DFT results

Q: What does hybrid DFT (HSE06) give for a tellurium–sulfur defect pair (TeSi–SSi) in Si (charge +1, spin 1/2, about Cs symmetry, nucleus: Si with 4 Si at 2.35 to 2.36 Å, 3.87 Å from the atom with the most spin) (remark: probably depends on the cell's size; sensitive to the k-mesh; the isotropic part lacks core polarization)?
A: The principal ²⁹Si hyperfine value (smallest in size) is -17.5 MHz, the principal ²⁹Si hyperfine value (middle in size) is -17.7 MHz and the principal ²⁹Si hyperfine value (largest in size) is -19.5 MHz.

Q: What does ωB97M-V/SMD//B3LYP-D4 give for the aqueous cleavage of the Si-Si bond of Si(SiH3)2F-SiH3 (a cluster model of silicon) by NH2O⁻ (3 further explicit waters, etchant at 1 mol/L, associative path) (remark: this method missed its lab check)?
A: The electronic energy of the first intermediate relative to the separated reactants (adduct) is -87.9 kJ/mol, the electronic energy of the second transition state relative to the separated reactants (Si-O forms) is -70.3 kJ/mol, the electronic energy of the second intermediate relative to the separated reactants (adduct) is -78.7 kJ/mol, the electronic energy of the third transition state relative to the separated reactants (Si-Si breaks) is -50.5 kJ/mol, the electronic energy of the third intermediate relative to the separated reactants (with the bond broken and a new group on the center) is -76.4 kJ/mol and the electronic energy of the fourth transition state relative to the separated reactants (H transfer) is -61.1 kJ/mol.

Task: estimate the PBEsol on HSE06 geometries result for Hf on Ga's site next to interstitial O in β-Ga2O3 (space group C2/m) (charge 0, spin 1/2, on the Ga site with 6 O at a mean 2.00 Å, about C1 symmetry, nucleus: Ga with 4 O at 1.83 to 1.89 Å, 2.37 Å from the atom with the most spin) (remark: this charge is never the stable one).
Answer: quadrupole coupling eQVzz/h of ⁶⁹Ga 26.0 MHz and net spin on the atom (in its Voronoi cell) -0.004 electrons

Q: What does rev-vdW-DF2 give for the band of the Si-O stretch of O bonded to Hf and Si (mixed with the Hf-O stretch of O bonded to Hf and Si; one mode per cell) at the reacting site before the step O-HfI3* + H → O-HfI2* + HI (earlier: HfI4 binds at O-H and loses I as HI) on (101)-oriented alpha-cristobalite SiO2 with 4.9 Q3 Si-OH surface sites per nm² (supercell cross-section 1.6 nm²) (remark: not checked against measurements)?
A: The infrared intensity (per cell, field normal to the surface) is 400 km/mol.

Task: estimate the DFT (r2SCAN) result for an O atom (bonded to 2 Ga and 1 Zn; 2.61 Å from the defect) at an O vacancy holding one H (charge -1; as H on metal; the missing O was bonded to 3 Ga; nearest metals Ga at 1.6 Å, Ga at 1.7 Å, Ga at 2.2 Å, Zn at 3.3 Å and Ga at 3.5 Å) in amorphous Ga-Zn oxide (Ga:Zn = 2:1) (remark: not checked against measurements; a learned potential made the glass; metals trap two of the electrons; without the cell's charged background, about 0.2 eV higher per unit of positive charge; with the core hole its sign may differ).
Answer: initial-state O 1s binding-energy shift (relative to its element's mean in the defect-free film) -0.41 eV and initial-state O 1s binding-energy shift (relative to the same atom without the defect) -0.23 eV

Task: estimate the RPBE//rev-vdW-DF2 result for CH3CHCH* dissociation to CH3CCH* + H* on the RuAl(110) surface exposing both Al and Ru (remark: not checked against measurements).
Answer: reaction energy (each species adsorbed separately) -0.58 eV

Task: estimate the LAK on r2SCAN geometries result for an O atom (bonded to 1 In and 2 Ga; 3.34 Å from the defect) at an O vacancy (charge 0; the missing O was bonded to 3 Ga; nearest metals Ga at 1.5 Å, Ga at 1.8 Å, Ga at 2.4 Å, Ga at 2.9 Å and In at 3.6 Å) in amorphous In-Ga oxide (In:Ga = 1:5) (remark: such values missed their lab check; a learned potential made the glass).
Answer: quadrupole coupling C_Q of ¹⁷O 4.85 MHz

Q: What does DFT (r2SCAN) give for a tin atom occupying a tantalum lattice site (SnTa) in TaC (space group Fm-3m) (rich limits from the elemental reference phases or the onset of spontaneous vacancy formation, neglecting secondary compound phases) (remark: not checked against measurements)?
A: The solution energy (Ta-rich, Sn from bulk Sn) is 4.78 eV and the solution energy (C-rich, Sn from bulk Sn) is 4.15 eV.

Q: What does r2SCAN+rVV10 on rev-vdW-DF2 geometries give for an ordered monolayer of the carboxylic acid C7H5F9O2 (R-COOH → RCOO* + ½ H2, R = 1H,1H,2H,2H-perfluorohexyl) on bare Ir(111) substrate (1-molecule cell, 2.24 molecules/nm²) (remark: not checked against measurements; a thicker slab probably binds a little more strongly)?
A: The reaction energy per molecule (from the uncoated surface and the gas, negative if favourable) is -1.39 eV.

Task: estimate the DFT (r2SCAN) result for an In atom (bonded to 6 O; 3.55 Å from the defect) at an O vacancy with one H 3.8 Å away (charge -1; as H on metal; the missing O was bonded to 3 In; the metals nearest to the vacant site are In at 1.8 Å, In at 1.9 Å, In at 2.2 Å, In at 3.5 Å and In at 3.5 Å) in amorphous In2O3 (remark: not checked against measurements; a learned potential made the glass; it may ionize in a larger cell; metals trap two of the electrons, and in HSE06 such forms are almost never as stable as charge +1; without the cell's charged background, about 0.2 eV higher per unit of positive charge; with the core hole its sign may differ).
Answer: initial-state In 1s binding-energy shift (relative to its element's mean in the defect-free film) -0.35 eV and initial-state In 1s binding-energy shift (relative to the same atom without the defect) -0.01 eV

Task: estimate the DD-PBE0 on HSE06 geometries result for a beryllium–aluminum defect pair (BeSi–AlSi) in 4H-SiC (4H polytype, charge -1, spin 1, on the hexagonal site of Si and the hexagonal site of Si, about C1 symmetry, nucleus: Si with 4 C at 1.84 to 1.90 Å, 1.87 Å from the atom with the most spin) (remark: the ground state is unsure).
Answer: net spin on the atom (in its Voronoi cell) 0.007 electrons

Task: estimate the transition-state theory on ωB97M-V//r2SCAN+rVV10 result for the ligand transfer F* + SiCl(CH3)3 → Cl* + SiF(CH3)3, which hands Cl to a top Al atom (originally bonded to 2 O and 2 F) on amorphous Al2O3 with 7.2×10¹⁴ F atoms/cm² (1.11 nm^2 surface supercell) (remark: r2SCAN+rVV10 missed its lab check on barriers; one patch of a glass that a learned potential made; the barrier may be largely the molecule's release from another site; the surface is metastable, as it has a lower form).
Answer: log10 of the rate of crossing the barrier in s⁻¹ (from the gas at 1 Torr, per free site, 150 °C) -2.5, log10 of the rate of crossing the barrier in s⁻¹ (from the gas at 1 Torr, per free site, 250 °C) -2.0, log10 of the rate of crossing the barrier in s⁻¹ (from the gas at 1 Torr, per free site, 350 °C) -1.7, log10 of the rate constant of crossing the barrier in s⁻¹ (from the adsorbed state, 150 °C) -0.1, log10 of the rate constant of crossing the barrier in s⁻¹ (from the adsorbed state, 250 °C) 2.1 and log10 of the rate constant of crossing the barrier in s⁻¹ (from the adsorbed state, 350 °C) 3.6